Calculated properties

Formula, Symmetry, Case, Method, Remark, Result
gaseous WCl2, -, name: tungsten dichloride, ωB97X-D3(BJ), a ground state's spin is unsure, ZPE correction 0.053 eV
O at an interstitial site in amorphous In-Zn oxide (In:Zn = 1:2 at. ratio), -, "at a site where it rests at charge 0 as a peroxide ion, with O bonded to Zn at 1.97 Å, Zn at 2.08 Å, and O bonded to In at 2.13 Å, In at 2.23 Å, Zn at 2.42 Å", HISS, "a learned potential made the glass; not checked against measurements, and a related check on crystals missed; a single hole may be bound too weakly; one site in one model", effective U of the defect -0.63 eV
the aqueous cleavage of the Si-N bond of Si(OSi(OH)3)(OH)2-NHSiH3 (a cluster model of nitride with silica on it) by F⁻, -, "3 further explicit waters, etchant at 1 mol/L, associative path", ωB97M-V/SMD//B3LYP-D4, this method missed its lab check, ΔE_elec of the product complex vs. separated reactants -97.7 kJ/mol
β-Ga2O3, C2/m, "nitrogen-vacancy pair (N_O–v_Ga), charge -1, spin 1/2, on the Ga site with 4 O at a mean 1.84 Å and the O site with 3 Ga at a mean 1.87 Å, about C1 symmetry, nucleus: Ga with 5 O at 1.92 to 2.01 Å and 1 N at 2.12 Å, part of the defect, 2.12 Å from the atom with the most spin", DD-PBE0 on HSE06 geometries, this charge is never the stable one; the isotropic part lacks core polarization, ⁶⁹Ga isotropic hyperfine coupling -51.8 MHz; dipolar hyperfine coupling T(⁶⁹Ga) (A∥ = A_iso + 2T) -0.50 MHz
amorphous 1:1:2 indium-gallium-zinc oxide, -, "O atom (bonded to 2 In and 2 Zn; 3.78 Å from the defect) at interstitial H (charge -1; as a hydroxyl; nearest metals Zn at 2.5 Å, Zn at 2.6 Å, Ga at 2.9 Å, In at 3.4 Å and Ga at 3.5 Å)", LAK on r2SCAN geometries, "such values missed their lab check; a learned potential made the glass; metals trap two of the electrons, and in HSE06 such forms are almost never as stable as charge +1", NQCC C_Q for ¹⁷O -1.39 MHz
P substituting for Al at the coincidence interface of Al-terminated θ-CuAl2(001) with TiN(001), -, "one solute atom per 0.72 nm², matched at 1:4 surface cells, rotated by 0°, TiN strained by 0.3% and 0.3%", DFT (r2SCAN), "not checked against measurements; an idealized interface, with no sites tried inside the TiN", "free-surface segregation energy (substitutional, bulk CuAl2 reference, solute on the CuAl2 fracture face, negative = binding) -0.53 eV"
cleavage of the Ge–O bond by H2O2 (O–O bond retained) in water for the GeF3-OGe(OH)3 cluster model of GeO2, -, "3 further explicit waters, etchant at 1 mol/L, associative path", ωB97M-V/SMD//B3LYP-D4, this method missed its lab check, "Gibbs free energy of the fifth intermediate (adduct) relative to the separated reactants at 25 °C -3.8 kJ/mol; relative free energy of TS6 (Ge-O scission, 25 °C, isolated reactants = 0) 6.8 kJ/mol; Gibbs free energy change from the separated reactants to the product complex at 25 °C -19.5 kJ/mol"
the gas-phase dissociative ionization e⁻ + Pd(PF3) → Pd⁺ + PF3 + 2 e⁻, -, -, B2GP-PLYP-D3(BJ)//ωB97X-D3(BJ), not checked against measurements, 0 K thermochemical threshold energy 10.43 eV
"bare, unpassivated amorphous InGaZnO4", -, "N atom (bonded to 2 C and Zr) of intact adsorbed Zr(NMe2)4, coverage 0.86 per nm²", r2SCAN+rVV10, "one small patch, and a learned potential made the glass; partly dissociated, with a bond stretched by over 18%", length of the N–C bond 1.45 Å; length of the N–Zr bond 2.06 Å; height z (z = 0 at the top heavy atom of the adsorbate-free surface) 2.5 Å
antimony–mercury neutral-atom pair in isolation, -, "lowest electronic state found, spin-unrestricted", scalar-relativistic r2SCAN, -, spin-squared expectation value ⟨S²⟩ at 0.9 Å 0.75; spin-squared expectation value ⟨S²⟩ at 1 Å 0.75; spin-squared expectation value ⟨S²⟩ at 1.1 Å 0.75; spin-squared expectation value ⟨S²⟩ at 1.2 Å 0.76; spin-squared expectation value ⟨S²⟩ at 1.3 Å 0.76; spin-squared expectation value ⟨S²⟩ at 1.4 Å 0.76
clean Mo(110), -, "surface Mo atom (bonded to 10 Mo, and to O and Si of the adsorbate; 0.2 Å above the adsorbate-free surface's top heavy atom) beside reacted Si(nPr)(OMe)3 (split into C5H13O2Si (on Mo) and CH3O (on Mo)), coverage 0.65 per nm²", r2SCAN ΔSCF on r2SCAN+rVV10 geometries, "its lab check passed, but had no case like this; other products may be lower", BE(Mo 3d5/2) relative to the Fermi edge with single-line experimental calibration 227.84 eV; Mo 3d5/2 binding energy shift relative to the substrate peak -0.05 eV; initial-state component of the Mo 3d5/2 binding energy shift with respect to the substrate line 0.10 eV; final-state contribution to the Mo 3d5/2 core-level shift relative to the substrate peak -0.15 eV
"amorphous Si3N4, surface groups: 4.3 NH2/nm² + 4.3 NH/nm²", -, "reaction N-H* + Hf(NMe2)4 → N-Hf(NMe2)3* + HNMe2 (Hf(NMe2)4 = tetrakis(dimethylamido)hafnium) at a full inhibitor layer of butyltrihydroxysilane (bound by Si(nBu)(OH)3 + NH2* → SiC4H11O3* + NH3; 3.4 per nm²), less one molecule per cell,, 1.16 nm² cell", r2SCAN+rVV10, an unconfirmed saddle; one patch of a glass that a learned potential made; the reference layer relaxed to a lower form; the slab has a lower form, shorter reacting H-N distance at the transition state 1.03 Å; longer of the two reacting H-N distances at the TS 1.96 Å; shorter reacting Hf-N distance at the transition state 2.31 Å; longer of the two reacting Hf-N distances at the TS 3.26 Å
a-SiO2 with a surface OH coverage of 4.1 per nm², -, "reaction O-H* + Hf(NMe2)4 → O-Hf(NMe2)3* + HNMe2 (Hf(NMe2)4 = tetrakis(dimethylamido)hafnium) at a full inhibitor layer of methanesulfonic acid (bound by MeSO3H + OH* → CH3SO3* + H2O; 3.4 per nm²), 1.45 nm² cell", rev-vdW-DF2//r2SCAN+rVV10, not checked against measurements; one patch of a glass that a learned potential made; the slab has a lower form, ΔE_rxn (separated reactants → separated products) -0.22 eV
monoclinic ZrO2, P21/c, "germanium-oxygen pair (Ge_Zr–O_i), in its lowest form at each charge", hybrid DFT (HSE06), not checked against measurements, "minimum principal component of the elastic dipole tensor for q = 0 (positive = expansive) 0.8 eV; P2 (q = 0), elastic dipole tensor eigenvalue with P1 ≤ P2 ≤ P3 (positive for expansion) 13.6 eV; highest principal component of the elastic dipole tensor, P_max (charge state 0, positive for expansion of the host) 14.2 eV"
CNH/NbSi2(10-12) (Si-terminated), -, -, rev-vdW-DF2, -, q_Bader(ads) -2.15 e; ΔΦ upon adsorption (1 adsorbate per 1.53 nm²) -0.21 eV; top harmonic vibrational frequency of the adsorbed species 3332 cm⁻¹
"solid Zn(C7H9N)2(C2H3OS)2 (C7H9N has SMILES Cc1cncc(C)c1, C2H3OS has SMILES CC(=O)[S-])", -, "molecular crystal, space group P-1, 2 formula units per primitive cell", rev-vdW-DF2, -, D_calc 1.453 g cm⁻³